We ran HSE06 on an O interstitial near the Al<sub>2</sub>O<sub>3</sub>/Al<sub>0.25</sub>Ga<sub>0.75</sub>N(0001) interface (5.4 Å into the Al0.25Ga0.75N from interface 2, the N face, (000-1), of Al0.25Ga0.75N against Al2O3, bonded to 2 Al + 2 Ga at charge +2, bonded to 2 Al + 1 N at charge 0) (remark: one site in one model; a metastable level; includes a wider rearrangement of the stack; the defect moves or rebonds away from this site; this method missed its lab check; includes rebonding) and found that its ε<sub>vert</sub>(+1→0) − E<sub>VBM</sub>(Al<sub>0.25</sub>Ga<sub>0.75</sub>N) is 3.00 eV, its E<sub>relax</sub> after vertical transition (+1 → 0) is 1.72 eV and its configuration-coordinate difference ΔQ between the +1 and 0 charge states is 13.4 amu^½ Å.
When Ru migration by the vacancy mechanism in Al (space group Fm-3m) (on Al's site, paired with a vacancy of Al) is calculated with RPBE on r2SCAN geometries (remark: the same calculation in r2SCAN missed its lab check on differences between solutes), the activation energy for diffusion including vacancy formation, thermal equilibrium vacancies is 2.40 eV and the activation energy of diffusion at a fixed vacancy concentration is 1.85 eV.
When vacancy-mediated Sc diffusion in NbN (space group P-6m2) (substitutional on the Nb site, paired with V_Nb) is calculated with r²SCAN (remark: not checked against measurements), the binding energy of the solute–vacancy pair (positive values mean binding) is 0.60 eV.
When a surface Hf atom (bonded to 6 O; 0.8 Å below the adsorbate-free surface's top heavy atom) beside intact adsorbed H2O2 on bare (001) surface of monoclinic HfO<sub>2</sub> (adsorption density 0.95 nm⁻²) is calculated with HSE06 ΔSCF on r2SCAN+rVV10 geometries (remark: its lab check passed, but had no case like this; the surface is metastable, as it has a lower form; its calibration, in a metal, may not carry over; at best metastable, as a reacted form is lower; a bond of the surface opens; less sure for a transition metal in a compound), the Hf 4f7/2 binding energy (referenced to the vacuum level of the adsorbate-free surface, calibrated to one measured line) is 22.02 eV.
When a complex of Hf replacing Zr and N replacing O in baddeleyite (ZrO<sub>2</sub>) (charge +2, spin 1/2, on the O site with 3 Zr at a mean 2.09 Å, about C1 symmetry, nucleus: N with 1 O at 1.38 Å, 1 Zr at 2.16 Å and 1 Hf at 2.24 Å, part of the defect and with the most spin) is calculated with r2SCAN on HSE06 geometries (remark: in a test radical the isotropic part was over 25% off the all-electron value), the isotropic ¹⁴N hfcc is 57.4 MHz and the ¹⁴N anisotropic hyperfine constant b (A∥ = a + 2b) is 40.0 MHz.
We ran DD-PBE0 on HSE06 geometries on Al on Ge's site next to a vacancy of O in alpha-quartz GeO2 (space group P3121) (charge 0, spin 1/2, about C1 symmetry, nucleus: O with 2 Ge at 1.74 to 1.76 Å, 1.76 Å from the atom with the most spin) and found that its isotropic ¹⁷O HFCC is -81.3 MHz, its ¹⁷O dipolar hyperfine coupling T (A∥ = a<sub>iso</sub> + 2T) is -12.0 MHz, its ¹⁷O quadrupolar coupling constant C<sub>Q</sub> is -7.83 MHz and its atomic spin population (Voronoi partitioning) is 0.074 electrons.
When an In atom (bonded to 5 O; to 6 O without the defect; 2.77 Å from the defect) at an O vacancy (charge +2; the missing O was bonded to 2 In, 1 Ga and 1 Zn; nearest metals In at 2.3 Å, Zn at 2.5 Å, Ga at 2.8 Å, In at 2.8 Å and Ga at 3.0 Å) in amorphous In-Ga-Zn-O (In:Ga:Zn = 1:1:2) is calculated with LAK on r2SCAN geometries (remark: such values missed their lab check, which had only other elements; a learned potential made the glass), the ¹¹⁵In quadrupole coupling C_Q (eQV_zz/h) is 359 MHz.
We ran PBE0-D3(BJ)//ωB97X-D3(BJ) on the ligand-exchange reaction SiH<sub>2</sub>(CH<sub>3</sub>)(N(CH<sub>3</sub>)<sub>2</sub>) + Al(CH<sub>3</sub>)<sub>3</sub> → SiH(CH<sub>3</sub>)<sub>2</sub>(N(CH<sub>3</sub>)<sub>2</sub>) + AlH(CH<sub>3</sub>)<sub>2</sub> in the gas phase (remark: not checked against measurements) and found that its Δ<sub>r</sub>H(298 K) is -3.4 kJ mol⁻¹.
We ran r²SCAN on Cd on Zr's site in HfZrO4 (space group P21) (an ordered alloy) (remark: this charge state isn't settled) and found that its Cd–O nearest-neighbour bond length for charge +1 is 2.12 Å and its Cd displacement from the ideal lattice site, charge state +1 is 0.03 Å.
When the aqueous conversion of [CeCl2(OH)(H2O)4]⁺ (pentagonal bipyramidal, singlet) to [CeCl2(OH)(H2O)3]⁺ (octahedral, singlet) (stoichiometry completed with H₂O(l)) is calculated with r2SCAN-D4/SMD//B3LYP-D4 with no outer waters (remark: not checked against measurements), the standard Gibbs free energy change at 25 °C is 19.6 kJ mol⁻¹.
When the reaction RhF6* → RhF5* + F* on Rh(111) precovered with 23.8 B per nm² (1.01 nm² cell) is calculated with optB88-vdW//rev-vdW-DF2 (remark: the same calculation in rev-vdW-DF2 missed its lab check on clean surfaces' barriers; the surface itself rearranges; the layer rearranges into a lower form than its reference; an adsorbed state may be short-lived; the layer has a lower arrangement that the search missed; counts from the reactant's rearranged layer), the reaction barrier measured from the adsorbed reactant is 0.10 eV.
We ran r²SCAN on Zn2SnO4 (P4122) with Cl on 3.12% of the O sites (1.5×10²¹ cm⁻³) (periodic array of neutral dopants, site beside 3 Zn and 1 Sn, at the undoped r2SCAN lattice, site symmetry 1, no spin-orbit coupling) (remark: not checked against measurements) and found that its number of free electrons per dopant atom is 1.
When diamond (Fd-3m) with In on 1.56% of the C sites (2.8×10²¹ cm⁻³) (periodic array of neutral dopants, at the undoped r2SCAN lattice, no spin-orbit coupling) is calculated with LAK on r2SCAN geometries (remark: not checked against measurements), the shift of the conduction band minimum on doping, referenced to the host atomic cores is 0.044 eV, the spectral weight retained by the conduction band edge is 88 %, the In character of the CBM is 3.3 % and the minority-minus-majority spin splitting of the conduction band minimum (CBM) is 0.020 eV.
We ran PBEsol on an anatase TiO<sub>2</sub> supercell of 16 formula units with 1 V substituting for Ti and 1 N for O (lowest-energy arrangement found, stress-free, space group Pm, axes of the ideal anatase cell with a ≤ b, single domain at 0 K, clamped strain) (remark: the same calculation in r2SCAN+rVV10 missed its lab check) and found that its mean static relative permittivity is 50.6, its static ε<sub>r</sub> (E ∥ a) is 60.5, its static permittivity ε<sub>b</sub> is 61.2 and its static dielectric constant along c is 30.1.
We ran LAK on r2SCAN geometries on an O atom (bonded to 1 In, 1 Ga and 2 Zn; 3.59 Å from the defect) at an O vacancy (charge 0; the missing O was bonded to 1 In, 2 Ga and 1 Zn; nearest metals Ga at 1.8 Å, In at 1.8 Å, Zn at 2.5 Å, Ga at 2.5 Å and Ga at 3.5 Å) in amorphous In-Ga-Zn-O (In:Ga:Zn = 3:2:1) (remark: such values missed their lab check; a learned potential made the glass; the sign means little, as η is near 1) and found that its C_Q (e²qQ/h) of ¹⁷O is 1.74 MHz.
When an interstitial Au atom in ordered PbZr<sub>0.5</sub>Ti<sub>0.5</sub>O<sub>3</sub> (space group R3m) is calculated with r²SCAN, the Au–O nearest-neighbour bond length for charge +5 is 2.01 Å, the Au–O nearest-neighbour bond length for charge +3 is 2.01 Å, the Au–O nearest-neighbour bond length for charge +1 is 2.06 Å and the Au–O nearest-neighbour bond length for charge -1 is 2.42 Å.
We ran HSE06 on interstitial hydrogen in amorphous aluminum tin zinc oxide (Al:Sn:Zn = 1:2:4) (3 sites averaged, 1 Sn around the site) (remark: a learned potential made the glass; not checked against measurements; in r2SCAN it would probably ionise first at some sites) and found that its lowest single-jump barrier, M–H → M′–H, charge -1 is 0.85 eV.
When a Ga atom (bonded to 4 O; 3.68 Å from the defect) at an O vacancy holding two H (charge 0; as two H on metals; the missing O was bonded to 3 Ga; nearest metals Ga at 2.1 Å, Ga at 2.3 Å, Ga at 2.9 Å, Zn at 3.0 Å and Ga at 3.2 Å) in amorphous In-Ga-Zn-O (In:Ga:Zn = 1:4:1) is calculated with HSE06 on r2SCAN geometries (remark: such values missed their lab check; a learned potential made the glass; includes a lasting rearrangement of the glass), the C_Q (e²qQ/h) of ⁷¹Ga is -14.1 MHz.
We ran DD-PBE0 + transition-state theory with r2SCAN prefactors on interstitial H in amorphous In-Sn-O with an In/Sn atomic ratio of 9/1 (simulation cell of 153 atoms, sample ID 6) (remark: a learned potential made the glass; the activation energy is too high, to judge by measurements on In-Ga-Zn oxides) and found that its defect diffusivity at 100 °C in charge state +1, as log10(D in cm²/s) is -20.1, its defect diffusivity at 200 °C in charge state +1, as log10(D in cm²/s) is -16.1, its defect diffusivity at 300 °C in charge state +1, as log10(D in cm²/s) is -13.4 and its defect diffusivity at 400 °C in charge state +1, as log10(D in cm²/s) is -11.6.
When a complex of Al replacing Y and Zr replacing Y in cubic Y<sub>2</sub>O<sub>3</sub> (space group Ia-3) (charge 0, spin 1/2, on the Y site with 6 O at a mean 2.28 Å and the Y site with 6 O at a mean 2.28 Å, about C1 symmetry, nucleus: Zr with 6 O at 2.01 to 2.23 Å, part of the defect, 6.01 Å from the atom with the most spin) is calculated with r2SCAN on HSE06 geometries (remark: hardly checked against measurements for such a metal; the isotropic part lacks core polarization; in a test radical the isotropic part was over 25% off the all-electron value), the axial hyperfine parameter b of ⁹¹Zr (defined by A∥ = a + 2b) is -0.03 MHz.
When the Hf-O bond-breaking reaction in aqueous etching of Hf silicate by the F⁻ ion (cluster model Hf(OSiH<sub>3</sub>)<sub>2</sub>(OH)-OSiH<sub>3</sub>) (1 M etchant, 3 more waters treated explicitly, bond from the metal to the incoming group forms first) is calculated with PBE0-D3(BJ)/SMD//B3LYP-D4 (remark: this method missed its lab check; includes the metal's uptake of water; the metal may hold too few waters; forms with a further bridge, which can be much lower, were left out), the G<sub>rel</sub> of the reactant complex (RC) at 25 °C, with the infinitely separated reactants set to zero is -26.6 kJ mol⁻¹, the G(TS1) − G(separated reactants) for Hf–F formation at 25 °C is 16.7 kJ mol⁻¹, the ΔG for forming the first intermediate, with the bond unbroken and a new non-water ligand on the metal, from the separate reactants at 25 °C is -58.2 kJ mol⁻¹, the Gibbs free energy of TS2 (2 H transfers) relative to the separated reactants at 25 °C is -22.4 kJ mol⁻¹, the relative free energy of the bond-intact second intermediate bearing a new non-aqua ligand on the metal (25 °C, sum of isolated reactants set to zero) is -26.5 kJ mol⁻¹ and the ΔG‡ for Hf-O bond cleavage via TS3 measured from the separated reactants at 25 °C is 0.1 kJ mol⁻¹.
When vanadium replacing Mg in MgO (charge +1, spin 1, about D4h symmetry, nucleus: Mg with 6 O at 2.08 to 2.13 Å, 3.0 Å from the atom with the most spin, mean of 8 alike) is calculated with r2SCAN on HSE06 geometries, the e²qQ/h for ²⁵Mg is 0.84 MHz and the atomic spin population (Voronoi partitioning) is 0.002 electrons.
We ran r2SCAN+rVV10 on the reaction SnCl2(g) → SnCl2* (addition to dangling bonds; the Sn atom bridges the two sites) at the two atoms of one dimer (bare Ge and bare Ge) on otherwise chlorine-covered, 2×1-reconstructed (001) surface of silicon (slab area 2.36 nm² per cell) and found that its ZPE correction to the reaction energy, separated reactants to product is 0.04 eV.
We ran HSE06 ΔSCF on r2SCAN+rVV10 geometries on a C atom (in a molecule with no bond to the surface; bonded to 3 H and C; one of 2 alike) of intact adsorbed Hf(MeCp)2Me(OMe) on hydroxylated α-Al<sub>2</sub>O<sub>3</sub> (0001) facet with bridge-bonded OH at a surface concentration of 15.3/nm² (adsorption density 0.73 nm⁻²) (remark: its lab check passed, but had no case like this) and found that its C 1s binding energy (referenced to the vacuum level of the adsorbate-free surface, calibrated to one measured line) is 289.50 eV.